{"compound": "orthorhombic IrV", "method": "PBEsol", "bulk modulus K [GPa]": 302}
{"compound": "orthorhombic Tl3IBr2", "space_group": "Immm", "method": "BEEF-vdW", "bulk modulus K [GPa]": 12}
{"compound": "monoclinic ordered Mg0.25Zn1.75SO", "space_group": "Cm", "method": "SevenNet-l3i5 (machine-learned potential)", "bulk modulus K [GPa]": 87}
{"compound": "Ga2Al4PNAs4", "space_group": "Cm", "method": "PBEsol", "bulk modulus K [GPa]": 83}
{"compound": "orthorhombic ordered Cs0.75Rb0.25Br0.75I0.25", "space_group": "Amm2", "method": "PBEsol", "bulk modulus K [GPa]": 12}
{"compound": "Au2GaSb", "space_group": "R-3m", "method": "PBEsol", "bulk modulus K [GPa]": 98}
{"compound": "TaW2N3", "space_group": "P4/mmm", "method": "r2SCAN", "bulk modulus K [GPa]": 348}
{"compound": "tetragonal AlNi4ZnP", "space_group": "P4/mmm", "method": "PBEsol", "bulk modulus K [GPa]": 184}
{"compound": "hexagonal ZnZr4C2Sb", "space_group": "P-6m2", "method": "MACE-MPA-0 (machine-learned potential)", "bulk modulus K [GPa]": 119}
{"compound": "orthorhombic HgCu2SiS2Se2", "space_group": "Fmm2", "method": "PBEsol", "bulk modulus K [GPa]": 76}
{"compound": "Ca2Pt3Cu", "space_group": "R-3m", "method": "HSE06", "bulk modulus K [GPa]": 120}
{"compound": "Zr2VCr", "space_group": "R-3m", "method": "PBEsol", "bulk modulus K [GPa]": 109}